ordered In$_{0.5}$Ga$_{0.5}$Te (I222, No. 23) / GGA-PBEsol / longest distance from Te to its first shell of neighbours: 2.815 Å